We ran PBEsol on RuZnGaAl (space group F-43m) and found that its volume is 13.8 Å³ per atom.